Calculated properties

## Pt8PdAu3 intermetallic in C2/m
optB88-vdW results
remark: doubtful: it includes the strain energy of another functional's geometry
excess enthalpy over a mechanical mixture of I4/mmm Pt2Pd and I4/mmm Pt2Au: -1.848 meV atom⁻¹

## Pt4PdAu intermetallic in P2/m
optB88-vdW results
remark: doubtful: it includes the strain energy of another functional's geometry
excess enthalpy over a mechanical mixture of I4/mmm Pt2Pd and I4/mmm Pt2Au: -6.175 meV atom⁻¹